Task: estimate the r²SCAN result for an O atom (bonded to 4 In; 3.02 Å from the defect) at an O vacancy holding two H (charge +2; as one H on metal and a hydroxyl; the missing O was bonded to 2 In, 1 Ga and 1 Zn; nearest metals Ga at 1.7 Å, Zn at 2.0 Å, In at 2.6 Å, In at 2.9 Å and Ga at 3.1 Å) in amorphous InGaZnO4 of low density (5.53 g/cm³) (remark: not checked against measurements; a learned potential made the glass; without the cell's charged background, about 0.2 eV higher per unit of positive charge; with the core hole its sign may differ).
Answer: O 1s XPS binding energy shift (initial-state approximation) referenced to the mean of all O sites in the defect-free film -0.06 eV and initial-state O 1s core-level shift (CLS) from the same atom's binding energy in the pristine structure 0.01 eV

Task: estimate the HSE06-D3(BJ)//r2SCAN+rVV10 result for the reaction Co(Me2amd)2* → Co(Me2amd)2(g) (Me2amd = N,N'-dimethylacetamidinate) at the added Co atom (originally bonded to 4 Cl) on CoCl2(10-14) with a single CoCl2 unit added (simulation cell with a 1.49 nm² cross-section parallel to the surface) (remark: not checked against measurements; another spin state is close in energy).
Answer: energy required for desorption of the etch product 2.35 eV

Q: What does HSE06 give for Al on Si's site next to interstitial O in 4H-SiC (P63mc) (4H polytype, charge 0, spin 1/2, on the quasi-cubic site of Si, about Cs symmetry, nucleus: Si with 4 C at 1.82 to 1.88 Å, 1.82 Å from the atom with the most spin, mean of 2 alike) (remark: the isotropic part lacks core polarization)?
A: The ²⁹Si principal hyperfine coupling constant (smallest in magnitude) is 30.1 MHz, the median-magnitude eigenvalue of A(²⁹Si) is 31.3 MHz and the silicon-29 hyperfine interaction along the principal axis of strongest coupling is 33.4 MHz.

Task: estimate the r²SCAN result for D513 Ni2Al3(11-20) roughened by a half-monolayer strip of its own atoms between two straight steps (step-step distance approx. 13.9 Å, in-plane cell area 135 Å²) (remark: not checked against measurements).
Answer: k∥-conserving fraction of electron reflection 0.46 and probability of electron reflection into another band 0.37

Q: What does r²SCAN give for a Ga atom (neighbours O at 1.83, 1.84 and 1.88 Å; nearest metal Zn at 2.89 Å; 1.74 Å from the defect) at an O vacancy (charge +1; the missing O was bonded to 1 In, 1 Ga and 1 Zn; nearest metals Ga at 1.7 Å, In at 1.9 Å, Zn at 2.0 Å, Ga at 3.2 Å and Zn at 3.5 Å) in amorphous phase of In-Ga-Zn-O with 2:1:1 cation stoichiometry (remark: a learned potential made the glass; this form is never the stable one in HSE06)?
A: The s-projected atomic spin population (PAW sphere) is 0.039 electrons, the atomic p spin population (PAW sphere) is 0.056 electrons and the d component of the site-projected spin magnetisation (PAW sphere) is 0.012 electrons.

Q: What does unimolecular rate theory on PBE0-D3(BJ) give for gaseous CH3N(CH3)CH2CH2NCH2 (10 Pa in 100 Pa of N2) (remark: the same calculation in ωB97M-V missed its lab check on main-group rates; faster routes may be missing)?
A: The upper bound on the total one-step unimolecular decomposition rate constant, as log10(k/s⁻¹), at 100 °C is -16.7, the upper bound on the total one-step unimolecular decomposition rate constant, as log10(k/s⁻¹), at 200 °C is -9.3, the upper bound on the total one-step unimolecular decomposition rate constant, as log10(k/s⁻¹), at 300 °C is -4.2, the upper bound on the total one-step unimolecular decomposition rate constant, as log10(k/s⁻¹), at 400 °C is -0.6 and the temperature at which the upper bound on the total single-step unimolecular decomposition rate constant reaches 0.01 s⁻¹ is 355 °C.

Task: estimate the PBEsol ΔSCF on r2SCAN+rVV10 geometries result for a surface W atom (bonded to H and 10 W; level with the adsorbate-free surface's top heavy atom) beside reacted B2H6 (split into BH3 (on W), BH2 (on W) and H (on W)) on bare W(110) (coverage 0.88 per nm²) (remark: its lab check passed, but had no case like this; other products may be lower).
Answer: Fermi-referenced W 4f7/2 XPS binding energy calibrated to a single measured peak 31.19 eV and tungsten 4f7/2 core-electron binding energy shift (ΔCEBE) from the same level in the substrate -0.20 eV

Q: What does r2SCAN+rVV10 give for the added Mo atom (originally bonded to 4 Mo) carrying 6 CO on Mo(110) with an adatom (simulation cell with a 1.75 nm² cross-section parallel to the surface) (remark: a state may be metastable)?
A: The Bader atomic charge of Mo is 1.36 e, the total Bader charge on the ligands is -4.44 e, the outward relaxation of the Mo atom is 0.66 Å and the number of surface bonds retained by the Mo atom is 0.0.